Computed values

Compound	Symmetry	Functional	E_form [eV atom⁻¹]
Ta2Zn3O8	C2/c	HSE	-2.32
V2AuCuAg4Te8	I-4m2	DFT-LDA	-0.12